First-principles data

Formula & System & Functional & Remark & Mean bond length of peroxide O bound to 3 cations (at the polarization's positive face) [Å] & Mean Bader charge of peroxide O bound to 3 cations (at the polarization's positive face) [e] \\
\hline
free-standing HfO2 slab (parent phase: polar orthorhombic Pca21, orientation: (101), cation layers: 8) & c is the polar axis, O adatoms bound as peroxide, 3 per 36 Å² on each surface & r²SCAN+rVV10 & not checked against measurements; it may have no barrier to the lower form; only metastable & 2.27 & -0.74 \\